First-principles data

Formula  Space group  Method  Remark  Result
Ta2GeB  P63/mmc  r²SCAN  -  absolute value of eQV_zz/h at the germanium nucleus 61.3 MHz; highest pure quadrupole resonance frequency of germanium 10.2 MHz; EFG Vzz (B) -0.07 ×10²¹ V/m²; B-site field-gradient asymmetry parameter 0.00; absolute value of eQV_zz/h at the boron nucleus 0.067 MHz; highest pure quadrupole resonance frequency of boron 0.034 MHz
monoclinic Li2CeScSe4  P2/m  r²SCAN  -  me* (DOS) 0.65 m_e; electron effective density of states (Nc) at 300 K 1.3e+19 cm⁻³; splitting between the lowest CB and the next like-spin CB 0.11 eV; energy offset to the CBM of the other spin channel 0.07 eV; hole eff. mass 36 m_e; hole DOS mass mdh 13 m_e
orthorhombic MoNiRu  Cmcm  r²SCAN  -  minimum Mo–Ni interatomic distance 2.58 angstrom; smallest nickel–nickel separation d_min 2.58 angstrom; minimum Mo–Ru interatomic distance 2.61 angstrom
trigonal Na2Ta2SeS3  P3m1  r²SCAN  -  me* (DOS) 1.9 m_e; electron effective density of states (Nc) at 300 K 6.5e+19 cm⁻³; E_CB2 − E_CB1 0.67 eV; hole eff. mass 0.64 m_e; hole DOS mass mdh 0.65 m_e; effective valence band density of states (300 K) 1.3e+19 cm⁻³
orthorhombic Nb5Ru6Cu  Immm  r²SCAN  -  R(450 nm) 61 %; R(550 nm) 60 %; R(633 nm) 58 %; R(650 nm) 57 %
trigonal TlNdMgCl6  P-31c  HSE  4f levels left out  computed direct band gap 5.05 eV; computed E_gap with SO coupling 4.99 eV; computed minimum direct band gap with spin-orbit coupling 5.01 eV
monoclinic Li2Pb3Cl8  C2/m  r2SCAN+rVV10  -  6s-projected electron count per Pb site in the occupied bands 2.0; occupied Pb 6s band center relative to the valence band maximum -5.92 eV; 6p-projected electron count per Pb site in the occupied bands 1.2; 3p-projected electron count per Cl site in the occupied bands 5.5; occupied Cl 3p band center relative to the valence band maximum -1.87 eV
monoclinic Sc2Ni2Al  C2/c  r²SCAN  -  C46 1.4 GPa